| Formula | Symmetry | System | Theory | Hole conductivity effective mass (directional harmonic mean) [m_0] | Elastic strain energy [meV per atom] | Average in-plane stress (tensile positive) [GPa] |
|---|---|---|---|---|---|---|
| CaF2 | Fm-3m | +2% biaxial strain in the (111) plane | PBE+D3 | 2.069 | 4.019 | 2.228 |
| TiSi$_{3}$C$_{4}$ | P-4m2 | +2% equibiaxial strain in (001), other strain components zero | DFT-r2SCAN | 0.652 | 12.07 | 8.947 |